First-principles data

Crystal	Symmetry	Case	Method	Result
rubidium iodate	R3m	-	r2SCAN	averaged Rb self-IFC 27 N/m; averaged I self-IFC 643 N/m; averaged O self-IFC 197 N/m
Ga₆Ca₅O₁₄	Cmc2₁	n-type conduction	r²SCAN with spin–orbit coupling	Seebeck coefficient S at room temperature and doping concentration 1e+18 cm⁻³ -374 μV K⁻¹; Seebeck coefficient S at room temperature and doping concentration 1e+19 cm⁻³ -186 μV K⁻¹; Seebeck coefficient S at room temperature and doping concentration 1e+20 cm⁻³ -55 μV K⁻¹
D019 Fe₃Ge	-	at a temperature of 600 K	r2SCAN	frequency at which the normalised accumulated lattice thermal conductivity reaches 50% 103 cm-1; frequency at which the normalised accumulated lattice thermal conductivity reaches 90% 198 cm-1
Pd₂Zr₄N	Fd-3m	-	r2SCAN	phonon contribution to the Helmholtz free energy (T = 50 K) 34 meV atom⁻¹; phonon contribution to the Helmholtz free energy (T = 100 K) 31 meV atom⁻¹; phonon contribution to the Helmholtz free energy (T = 200 K) 12 meV atom⁻¹; phonon contribution to the Helmholtz free energy (T = 298 K) -16 meV atom⁻¹; phonon contribution to the Helmholtz free energy (T = 600 K) -147 meV atom⁻¹; phonon contribution to the Helmholtz free energy (T = 1000 K) -379 meV atom⁻¹